Calculated properties

| formula | space group | theory | Δn at 230 nm | index of refraction at 230 nm | calculated optical absorption edge minus bandgap [eV] |
|---|---|---|---|---|---|
| As8O11 | P1 | an independent-particle absorption spectrum (r2SCAN, shifted to G0W0's gap) | 0.298 | 2.08 | 0.00 |